According to vdW-DF-C09, a (001)-oriented surface of Ni$_{2}$Cu$_{3}$ [Immm] (6.2 Å thick film) has a work function of 4.80 eV.
According to GGA-PBEsol, a thin film exposing the (111) face of Ru (ca. 11 Å thick, outermost ruthenium exchanged for copper) has a work function of 4.83 eV.